formula, space group, case, method, remark, result
Ti3Nb3Au2, R32, -, HISS, -, computed band gap 0.0 eV
Ir2RhNi, I-4m2, -, r²SCAN, without LO-TO splitting, highest-frequency Γ mode without LO–TO splitting 233 cm^-1
Ga3Al2AsSb4, R3m, -2.4% uniaxial strain along [0001], PET-MAD-S 1.6 (machine-learned potential), -, lowest zone-center optical phonon frequency (negative if imaginary) 32.64 cm^-1
SnGe, P-3m1, -, MACE-MPA-0 (machine-learned potential), -, lowest zone-center optical phonon frequency (negative if imaginary) 46.79 cm^-1
Cu2InGaSe2Te2, C2, -, HSE, -, average volume per atom 26 Å³/atom
Cu2PS4, I-42m, "biaxial ε∥ = +2.4%, (001) plane", r2SCAN+D3(BJ)-ATM, -, average DOS within approximately ±0.2 eV of the Fermi level 0.912 states/eV per atom; strain energy per atom 0.818 meV atom⁻¹; average in-plane stress (tensile positive) 0.234 GPa
antifluorite K2Se, Fm-3m, -, HSE, -, computed band gap 3.1 eV
NbAu2, P6/mmm, pressure: 12 GPa, GGA-PBEsol, -, lowest zone-center optical phonon frequency (negative if imaginary) 59.03 cm^-1